DFT results

crystal, symmetry, case, functional, theoretical E_gap [eV]
europium tin fluoride (EuSnF7), No. 4, "(001) surface, 8.1 Å slab", DFT-PBEsol, 0.00